Computed values

Task: estimate the r²SCAN result for HfZr4N (space group C2/c).
Answer: states at the Fermi level per eV per atom of its element (Hf 5d) 0.64, states at the Fermi level per eV per atom of its element (Zr 4d) 0.64 and states at the Fermi level per eV per atom of its element (N 2p) 0.068